At the r2SCAN+rVV10 level, the ruthenium aluminide (110)–molybdenum trioxide (100) interface (remark: this method failed its lab check) shows an interface separation energy of 1.17 J/m^2, a work of adhesion (lesser of the work of separation and twice the metal surface energy) of 1.17 J/m^2 and a Young–Dupré contact angle of 124 degrees.
According to r2SCAN+rVV10, Zr5Te4(100)/Co2MnSi(110) has a work of separation per unit area of 1.72 J/m^2, a shortest interatomic distance across the interface of 2.43 Å and a work function difference (Zr5Te4 minus Co2MnSi) of -1.23 eV.